Simulation summary

According to HSE06, Al3 As4 In1 in #215 has a formation energy per atom of -0.54 eV atom⁻¹.
At the Meep, on r2SCAN with the gap of HSE06 level, GeSi7C8 in P63mc shows a metalens zone efficiency at 532 nm of 67 %.
According to r2SCAN, intrinsic part, bands filled at 300 K, Au4 Cu3 Pd2 Te12 in #162 has a r2SCAN SHC of -147 ħ/e S/cm and a r²SCAN intrinsic SHC for a spin current polarized along its flow direction of 165 ħ/e S/cm.
According to r2SCAN, static, by perturbation theory, NH4H2PO4 in P212121 has a static SHG d_max (parallel polarizations) of 0.32 pm/V and a static Kurtz–Perry effective NLO coefficient dKP of 0.24 pm/V.